Simulation summary

Q: What does r2SCAN give for Na substituting for Zn next to Si substituting for Zn (Na$_{Zn}$–Si$_{Zn}$) in wurtzite zinc monoxide (in the q = +1 charge state)?
A: The average Bader charge of 2 Zn atoms 3.6 Å from the defect center is 1.27 e and the average Bader charge of 5 Zn atoms 4.3 Å from the defect center is 1.28 e.

Task: estimate the r2SCAN result for a vacancy of O next to a vacancy of O in InGaZnO4 (P2/m) (Ga and Zn ordered in rows, charge 0, on the O site with 2 Ga at 1.88 to 2.15 Å and 2 Zn at 1.97 Å, atom: Zn with 4 O at 2.01 to 2.26 Å, 1.7 Å from the defect) (remark: the vacancy's electrons may be shared out unevenly).
Answer: QTAIM atomic charge of Zn in the ground state 1.09 e and Zn Bader charge variation ΔQ with respect to the perfect lattice -0.24 e